Simulation summary

## Ni2FeO2(BO3) (Pbam)
r2SCAN+U shifted to the HSE06 gap results
energy at which direct absorption first reaches 1 per micrometre: 3.09 eV
calculated offset of the absorption onset above the band gap: 0.33 eV
energy at which direct absorption first reaches 10 per micrometre: 3.47 eV
optical absorption coefficient for vertical transitions at a wavelength of 589 nm: 0.00 per μm
limiting efficiency of a 0.5-micrometre-thick solar cell based on the direct absorption spectrum: 3.6 %

## orthorhombic Lu3TaO7 (Pnma, No. 62)
r2SCAN shifted to the HSE06 gap results
energy at which direct absorption first reaches 1 per micrometre: 5.42 eV
calculated offset of the absorption onset above the band gap: 0.27 eV
energy at which direct absorption first reaches 10 per micrometre: 5.93 eV
optical absorption coefficient for vertical transitions at a wavelength of 589 nm: 0.00 per μm
limiting efficiency of a 0.5-micrometre-thick solar cell based on the direct absorption spectrum: 0.0 %

## trigonal Cs2CaCdBr6 (P-3m1, No. 164)
r2SCAN+rVV10 shifted to the HSE06 gap results
energy at which direct absorption first reaches 1 per micrometre: 4.66 eV
calculated offset of the absorption onset above the band gap: 0.22 eV
energy at which direct absorption first reaches 10 per micrometre: 5.26 eV
optical absorption coefficient for vertical transitions at a wavelength of 589 nm: 0.00 per μm
limiting efficiency of a 0.5-micrometre-thick solar cell based on the direct absorption spectrum: 0.0 %

## orthorhombic NiMnO2(OH) (Cmc2_1, No. 36)
r2SCAN+U shifted to the HSE06 gap results
energy at which direct absorption first reaches 1 per micrometre: 3.78 eV
calculated offset of the absorption onset above the band gap: 0.15 eV
energy at which direct absorption first reaches 10 per micrometre: 4.34 eV
optical absorption coefficient for vertical transitions at a wavelength of 589 nm: 0.00 per μm
limiting efficiency of a 0.5-micrometre-thick solar cell based on the direct absorption spectrum: 0.3 %

## CsHoMnCl6 (P312)
r2SCAN+U+rVV10 shifted to the HSE06 gap results
remark: 4f levels left out
energy at which direct absorption first reaches 1 per micrometre: 5.75 eV
calculated offset of the absorption onset above the band gap: 0.25 eV
energy at which direct absorption first reaches 10 per micrometre: 6.70 eV
optical absorption coefficient for vertical transitions at a wavelength of 589 nm: 0.00 per μm
limiting efficiency of a 0.5-micrometre-thick solar cell based on the direct absorption spectrum: 0.0 %

## tetragonal Ra(OH)Br·2H2O (P4/nmm, No. 129)
r2SCAN+rVV10 shifted to the HSE06 gap results
energy at which direct absorption first reaches 1 per micrometre: 6.27 eV
calculated offset of the absorption onset above the band gap: 0.09 eV
energy at which direct absorption first reaches 10 per micrometre: 7.18 eV
optical absorption coefficient for vertical transitions at a wavelength of 589 nm: 0.00 per μm
limiting efficiency of a 0.5-micrometre-thick solar cell based on the direct absorption spectrum: 0.0 %

## monoclinic Cs3YAc2S6 (C2/m, No. 12)
r2SCAN+rVV10 shifted to the HSE06 gap results
energy at which direct absorption first reaches 1 per micrometre: 3.58 eV
calculated offset of the absorption onset above the band gap: 0.16 eV
energy at which direct absorption first reaches 10 per micrometre: 3.85 eV
optical absorption coefficient for vertical transitions at a wavelength of 589 nm: 0.00 per μm
limiting efficiency of a 0.5-micrometre-thick solar cell based on the direct absorption spectrum: 0.9 %

## rhombohedral RbScGa2Cl6 (R3, No. 146)
r2SCAN+rVV10 shifted to the HSE06 gap results
energy at which direct absorption first reaches 1 per micrometre: 3.98 eV
calculated offset of the absorption onset above the band gap: 0.03 eV
energy at which direct absorption first reaches 10 per micrometre: 4.17 eV
optical absorption coefficient for vertical transitions at a wavelength of 589 nm: 0.00 per μm
limiting efficiency of a 0.5-micrometre-thick solar cell based on the direct absorption spectrum: 0.0 %

## monoclinic C8H6ClNO (P2_1/c, No. 14)
r2SCAN+rVV10 shifted to the HSE06 gap results
energy at which direct absorption first reaches 1 per micrometre: 4.19 eV
calculated offset of the absorption onset above the band gap: 0.00 eV
energy at which direct absorption first reaches 10 per micrometre: 4.60 eV
optical absorption coefficient for vertical transitions at a wavelength of 589 nm: 0.00 per μm
limiting efficiency of a 0.5-micrometre-thick solar cell based on the direct absorption spectrum: 0.0 %

## Mg(ClO4)2·2H2O (C2/m)
r2SCAN+rVV10 shifted to the HSE06 gap results
energy at which direct absorption first reaches 1 per micrometre: 8.64 eV
calculated offset of the absorption onset above the band gap: 0.81 eV
energy at which direct absorption first reaches 10 per micrometre: 9.31 eV
optical absorption coefficient for vertical transitions at a wavelength of 589 nm: 0.00 per μm
limiting efficiency of a 0.5-micrometre-thick solar cell based on the direct absorption spectrum: 0.0 %

## orthorhombic Ca2ZnO3 (Cmc2_1, No. 36)
r2SCAN shifted to the HSE06 gap results
energy at which direct absorption first reaches 1 per micrometre: 4.25 eV
calculated offset of the absorption onset above the band gap: 0.18 eV
energy at which direct absorption first reaches 10 per micrometre: 5.17 eV
optical absorption coefficient for vertical transitions at a wavelength of 589 nm: 0.00 per μm
limiting efficiency of a 0.5-micrometre-thick solar cell based on the direct absorption spectrum: 0.0 %

## monoclinic RbVF4·2H2O (C2/c, No. 15)
r2SCAN+U shifted to the HSE06 gap results
energy at which direct absorption first reaches 1 per micrometre: 6.94 eV
calculated offset of the absorption onset above the band gap: 3.20 eV
energy at which direct absorption first reaches 10 per micrometre: 7.47 eV
optical absorption coefficient for vertical transitions at a wavelength of 589 nm: 0.00 per μm
limiting efficiency of a 0.5-micrometre-thick solar cell based on the direct absorption spectrum: 0.1 %

## LiYbP4O12 (C2/c)
r2SCAN shifted to the HSE06 gap results
energy at which direct absorption first reaches 1 per micrometre: 4.99 eV
calculated offset of the absorption onset above the band gap: 0.04 eV
energy at which direct absorption first reaches 10 per micrometre: 11.65 eV
optical absorption coefficient for vertical transitions at a wavelength of 589 nm: 0.00 per μm
limiting efficiency of a 0.5-micrometre-thick solar cell based on the direct absorption spectrum: 0.0 %

## Rb2SnBr2Cl4 (I4/mmm)
r2SCAN+rVV10 shifted to the HSE06 gap results
energy at which direct absorption first reaches 1 per micrometre: 3.60 eV
calculated offset of the absorption onset above the band gap: 0.53 eV
energy at which direct absorption first reaches 10 per micrometre: 4.44 eV
optical absorption coefficient for vertical transitions at a wavelength of 589 nm: 0.00 per μm
limiting efficiency of a 0.5-micrometre-thick solar cell based on the direct absorption spectrum: 0.8 %

## monoclinic ThSn2O6 (C2/m, No. 12)
r2SCAN shifted to the HSE06 gap results
energy at which direct absorption first reaches 1 per micrometre: 4.77 eV
calculated offset of the absorption onset above the band gap: 0.21 eV
energy at which direct absorption first reaches 10 per micrometre: 5.76 eV
optical absorption coefficient for vertical transitions at a wavelength of 589 nm: 0.00 per μm
limiting efficiency of a 0.5-micrometre-thick solar cell based on the direct absorption spectrum: 0.0 %

## monoclinic CaSe2O5 (C2/c, No. 15)
r2SCAN shifted to the HSE06 gap results
energy at which direct absorption first reaches 1 per micrometre: 5.04 eV
calculated offset of the absorption onset above the band gap: 0.12 eV
energy at which direct absorption first reaches 10 per micrometre: 5.10 eV
optical absorption coefficient for vertical transitions at a wavelength of 589 nm: 0.00 per μm
limiting efficiency of a 0.5-micrometre-thick solar cell based on the direct absorption spectrum: 0.0 %